Computed values

crystal & system & functional & shortest bond from adsorbate C to surface Ir [Å] & shortest bond from adsorbate O to surface Ir [Å] & C-H bond length within the adsorbate [Å] & longest C-C bond length within the adsorbate [Å] & longest C-O bond length within the adsorbate [Å] \\
\hline
CH$_2$C(O)CCO adsorbed on Ir(211) already carrying 3.7 O adatoms per square nanometre & lateral cell area: 1.09 nm² & rev-vdW-DF2 & 2.06 & 2.04 & 1.09 & 1.50 & 1.32 \\